Calculated properties

r2SCAN meta-GGA run on orthorhombic Ho₃Os in Pnma finished: plasma energy ħω_p = 2.07 eV, rms band velocity at the Fermi level = 2.59 ×10⁵ m/s, ρλ = 32.3 ×10⁻¹⁶ Ω m², lowest plasma frequency ω_p = 2.04 eV, maximum plasma frequency = 2.09 eV, product of bulk resistivity and mean free path (ρ_0λ) along the optimal axis = 30.3 ×10⁻¹⁶ Ω m²
r2SCAN meta-GGA run on orthorhombic BaIr₂Al₃ in Cmcm finished: plasma energy ħω_p = 3.21 eV, rms band velocity at the Fermi level = 4.08 ×10⁵ m/s, ρλ = 21.2 ×10⁻¹⁶ Ω m², lowest plasma frequency ω_p = 2.78 eV, maximum plasma frequency = 3.56 eV, product of bulk resistivity and mean free path (ρ_0λ) along the optimal axis = 17.8 ×10⁻¹⁶ Ω m²
r2SCAN meta-GGA run on monoclinic Sc₅SbSe₅ in C2/m finished: plasma energy ħω_p = 3.26 eV, rms band velocity at the Fermi level = 4.98 ×10⁵ m/s, ρλ = 24.1 ×10⁻¹⁶ Ω m², lowest plasma frequency ω_p = 2.88 eV, maximum plasma frequency = 3.52 eV, product of bulk resistivity and mean free path (ρ_0λ) along the optimal axis = 21.2 ×10⁻¹⁶ Ω m²
r2SCAN meta-GGA run on GaGe2Si in I-42d finished: plasma energy ħω_p = 4.69 eV, rms band velocity at the Fermi level = 6.06 ×10⁵ m/s, ρλ = 15.7 ×10⁻¹⁶ Ω m², lowest plasma frequency ω_p = 4.54 eV, maximum plasma frequency = 4.99 eV, product of bulk resistivity and mean free path (ρ_0λ) along the optimal axis = 14.5 ×10⁻¹⁶ Ω m²